Calculated properties

AgLuSe₂ (space group Pnma) by HSE06 hybrid DFT → calculated minimum direct band gap 2.58 eV, ρ 7.39 g/cc, E_compound − E_competing phases -7 meV atom⁻¹; vs lab value: AgLuSe2 (orthorhombic, AgErSe2 type, P212121): density 7.64 g/cm³ (X-ray density)
SmPS₄ (space group I4₁/acd) by r2SCAN meta-GGA → elastic shear modulus 23 GPa, Young's modulus of elasticity 59 GPa
aluminum orthovanadate (AlVO₄) (space group Cmcm) by HSE06 hybrid DFT → calculated band gap 4.75 eV
RbAsSe₂ (space group P2₁/c) by r2SCAN meta-GGA → elastic shear modulus 7 GPa, Young's modulus of elasticity 18 GPa